* H-terminated Ge(111), reaction BCl3(g) + H* → BCl2* + HCl(g) (exchange with a surface group; the two bonds swap partners) at a surface Ge atom, A = 1.25 nm² per surface cell: r2SCAN+rVV10 zero-point energy correction to the activation energy from the adsorbed state -0.05 eV, zero-point energy correction to the transition-state energy relative to the separated reactants -0.05 eV, change in the pre-reaction adsorption energy on including ZPE 0.01 eV, zero-point vibrational contribution to the energy of reaction, from isolated reactants to isolated products -0.04 eV
* otherwise clean Si(001)-2×1, reaction SnH2* → Sn* + H2(g) (elimination from an adsorbed fragment; the group's H leaves with one of its own H atoms) bridging neighbouring atoms of two dimers in one row (Si and Si), 2.36 nm² cell: r2SCAN+rVV10 ΔE_ZPE of activation -0.10 eV
* α-cristobalite SiO₂(101) with 4.9 Q3 silanols (single Si-OH) per nm², reaction O-H* + SiMe3(NMe2) + MeNH2 → O-SiMe3* + HNMe2 + MeNH2 (first ligand exchange), A = 1.63 nm² per surface cell: r2SCAN+rVV10 zero-point energy correction to the activation energy from the adsorbed state -0.06 eV, zero-point energy correction to the transition-state energy relative to the separated reactants -0.01 eV, zero-point correction to the co-adsorption energy of both molecules before reaction 0.04 eV, zero-point vibrational contribution to the energy of reaction, from isolated reactants to isolated products 0.05 eV
* Si₀.₅Ge₀.₅(100)-(2×1) surface, each dimer atom capped by one Cl, etch step (*Ge)2GeCl2 + HCl(g) → (*Ge)GeCl3 + *GeH (HCl breaking the Ge-Ge back bond; once the site has reacted with 1 Cl2), at a site where one Ge atom starts bonded to Cl at 2.14, Cl at 2.25, Ge at 2.43, Ge at 2.53 Å, 1.22 nm² cell: r2SCAN+rVV10 (remark: includes the strain of a crowded layer; one random arrangement of the alloy) zero-point correction to the activation barrier from the adsorbed state -0.02 eV, zero-point energy correction to the transition-state energy, relative to the separated reactants 0.01 eV, ZPE contribution to the adsorption energy of the unreacted adsorbed state 0.03 eV, ΔZPE of reaction (separated reactants → product) 0.07 eV
* otherwise H-terminated GaN(0001), reaction CH3* + H* → CH2* + H2(g) (elimination from an adsorbed fragment; the group's H leaves with the other site's H) at two neighbouring top atoms (Ga-CH3 and Ga-H), 75% H coverage of the top-layer atoms, lateral cell area 1.05 nm²: r2SCAN+rVV10 ΔE_ZPE of activation -0.11 eV, zero-point correction to ΔE_rxn, to the separated products -0.22 eV